harmonic transition-state theory on optB88-vdW//rev-vdW-DF2 gives the reaction Ir(hfac)(CO)2* → Ir(CF3C(O)CC(CF3)O)(CO)2* + H* on Ir(111) precovered with 4.3 C2H5 per nm² (1.61 nm² cell, hfac: hexafluoroacetylacetonate) (remark: the same calculation in rev-vdW-DF2 missed its lab check on clean surfaces' barriers; the barrier may be too high, as the path starts above the reactants' lowest state; any barrier to entering the layer is left out; may be too fast, as any rise to the separated fragments isn't counted) a log10(reaction probability per collision from the gas) at 300 °C, site blocking by the layer ignored of -4.7.
PBE0-D3(BJ)/SMD//B3LYP-D4 with 12 explicit outer waters predicts that the equilibrium [Sb(OH)6]⁻ + C3H4O4 ⇌ [Sb(C3H2O4)(OH)4]⁻ + 2 H2O in aqueous solution (ligand, in any protonation state: malonate) (remark: not checked against measurements, and ωB97M-V/SMD's mean absolute error on binding constants is 2.5 log units) has a decimal logarithm of the equilibrium constant K at 25 °C of 5.4.
PBEsol gives the band of the O-H stretch of OH bonded to Si (one mode per cell) at the reacting site after the step Ru(chd)(CO)3 → Ru(chd)(CO)2* + CO (chd = 1,3-cyclohexadiene) on OH-terminated α-cristobalite SiO2(101) with 4.9 single Si-OH groups per nm² (1.6 nm² per periodic cell) (remark: not checked against measurements; the product may have lower forms) an infrared intensity I_⊥ (per cell, field perpendicular to the surface plane) of 34 km/mol.
r2SCAN predicts that an O atom (bonded to 4 In at 2.17 to 2.24 Å) in a-In-Zn-O (cation ratio In:Zn = 5:1) (quenched sample no. 3, free of defects) (remark: such values missed their lab check; a learned potential made the glass) has a ¹⁷O NMR quadrupolar coupling parameter C_Q of 1.62 MHz and an asymmetry parameter η of the electric field gradient tensor of 0.76.
PBEsol on HSE06 geometries gives O-site Cl complexed with the O self-interstitial in alpha-Al2O3 (space group R-3c) (charge 0, spin 1/2, about C1 symmetry, nucleus: Cl with 4 Al at 2.16 to 2.31 Å, part of the defect, 3.12 Å from the atom with the most spin) (remark: this charge is never the stable one) a ³⁵Cl nuclear quadrupole coupling constant e²qQ/h of 13.1 MHz and an atomic spin population (Voronoi partitioning) of -0.002 electrons.
HSE06 ΔSCF predicts that an In atom (bonded to 5 O at 2.08 to 2.15 Å; 3.3 Å from the defect's centre; 1.4 Å into the amorphous In2O3 from the interface) at an O vacancy with 2 La in place of 2 Hf beside it (charge +2; 1.5 Å into the amorphous HfO2 from the interface) in a stack of a-HfO2 on a-In2O3 (remark: atoms' shifts narrowly missed their lab check; one small model of the interface; includes a wider rearrangement of the stack) has a ΔBE(In 3d) vs. the interior mean of defect-free amorphous In2O3 of 0.32 eV.
LAK on r²SCAN geometries predicts that an In atom (bonded to 4 O and 1 H; to 5 O without the defect; 1.99 Å from the defect) at an O vacancy holding one H (charge +1; as H on metal; the missing O was bonded to 2 In and 2 Zn; nearest metals Zn at 1.9 Å, In at 2.1 Å, In at 2.2 Å, Zn at 2.3 Å and Zn at 3.0 Å) in a-In-Zn-O (cation ratio In:Zn = 1:1) (remark: such values missed their lab check, which had only other elements; a learned potential made the glass) has a ¹¹⁵In NQCC (C_Q) of -151 MHz.
PBEsol ΔSCF on r²SCAN+rVV10 geometries predicts that an O atom (bonded to C and Hf, and to Cu of the surface; one of 2 alike) of intact adsorbed Hf(OtBu)4 on bare Cu(111) (coverage 0.67 per nm²) (remark: its lab check passed, but had no case like this) has an O 1s BE (vs. E_F, one-point calibration to experiment) of 530.78 eV.
LAK with a full core hole on r²SCAN geometries gives an O atom (neighbours Ga at 1.81 Å (which has 4 O), Ga at 1.83 Å (4 O), Zn at 2.27 Å (5 O)) in amorphous Ga-Zn oxide (Ga:Zn = 5:1) (defect-free, quenched sample 7, 1 eV broadening, energy scale calibrated to ZnO's measured peak) (remark: such values missed their lab check; a learned potential made the glass) an E_onset (O K-edge, σ = 0.25 Mb) of 532.09 eV, an O K-edge XAS centroid (528–548 eV) of 538.26 eV, an E_peak (O K-edge XAS, peak 1 of 2) of 534.9 eV and an energy of the 2nd of 2 peaks in the O K-edge XANES of 536.7 eV.
G0W0@ωB97X-D3(BJ)//ωB97X-D3(BJ) gives gaseous Al(OAc)3 (name: tris(acetato)aluminium) (remark: not checked against measurements) a BE of occupied level 14 (levels counted from the highest, degeneracies grouped) of 19.3 eV, a BE of occupied level 15 (levels counted from the highest, degeneracies grouped) of 24.6 eV, a BE of occupied level 16 (levels counted from the highest, degeneracies grouped) of 30.5 eV and a BE of occupied level 17 (levels counted from the highest, degeneracies grouped) of 34.0 eV.
HSE06 predicts that Mg-site Sc complexed with Mg-site Ti in MgO (space group Fm-3m) (charge state +1, spin S = 1, roughly C2v local symmetry) has a sum of Mg atomic spin populations of 0.04 electrons, a sum of O atomic spin populations of 0.27 electrons, a sum of Sc atomic spin populations of 0.12 electrons and a sum of Ti atomic spin populations of 1.56 electrons.
r2SCAN predicts that an O atom (bonded to 3 In; 3.44 Å from the defect) at an O vacancy (charge 0; the missing O was bonded to 3 In; nearest metals In at 1.7 Å, In at 2.1 Å, In at 3.4 Å, In at 3.6 Å and In at 3.8 Å) in amorphous In-Zn oxide (In:Zn = 2:1) (remark: not checked against measurements; a learned potential made the glass; it may ionize in a larger cell; with the core hole its sign may differ) has an initial-state oxygen 1s core-electron binding energy minus its mean value in the film without defects of -0.46 eV and an initial-state O 1s core-level binding energy shift relative to the same atom in the defect-free structure of -0.16 eV.
PBEsol gives vacancies created by randomly removing Al atoms in Ni3Al (space group Pm-3m) (48% of Al sites or 12.0 defects per 100 total sites, initial magnetic moments parallel) (remark: the lattice partly rebuilt itself on relaxing; a cell changed shape, which a film might not allow) a minimum Al–Al nearest-neighbor distance of 2.59 Å, a minimum interatomic distance r_min for Al-Ni pairs of 2.28 Å and a minimum Ni–Ni nearest-neighbor distance of 2.24 Å.
PBEsol on r²SCAN geometries predicts that Na diffusing by the vacancy mechanism in Nb (space group Im-3m) (substituting for Nb, as a complex with a vacant Nb site) (remark: not checked against measurements) has an activation energy for migration in three dimensions of 0.74 eV, a highest saddle-point energy for solute jumps, relative to the most stable solute–vacancy pair of 0.10 eV and a solute–vacancy binding energy (positive = attractive) of 0.58 eV.
r2SCAN predicts that Si on Y's site in cubic Y2O3 (space group Ia-3) (on the Y site with 6 O neighbours at a mean 2.28 Å, net spin 0 μB at charge -1 and 1 μB at charge -2, in a metastable form at charge -2) (remark: it has rearranged away from the named sites; one charge would lose its carrier to a band; such energies were too low in their lab check) has a vertical optical transition energy for electron ionization at q = -2 of 1.06 eV.
LAK on r²SCAN geometries gives an O atom (bonded to 1 Ga and 3 Zn; 3.51 Å from the defect) at interstitial H (charge +1; as a hydroxyl; nearest metals Ga at 2.4 Å, Zn at 2.5 Å, Ga at 2.6 Å, Ga at 3.0 Å and Ga at 3.1 Å) in a-Ga-Zn-O (cation ratio Ga:Zn = 2:1) (remark: such values missed their lab check; a learned potential made the glass; the sign means little, as η is near 1) a ¹⁷O NMR quadrupolar coupling parameter C_Q of 2.81 MHz.